Calculated properties

cubic Al2CoSe4 (Fd-3m) was studied in r2SCAN+rVV10, where its density ρ equals 4.93 g/cm^3, its ΔE vs. competing phases equals 13 meV atom⁻¹ and its cohesive energy per atom equals 4.11 eV per atom.